Simulation summary

According to DFT (LDA), Al2N5Sc3 (R-3m, #166) (+2% equibiaxial strain in (0001)) has a theoretical E_g (direct) of 1.549 eV.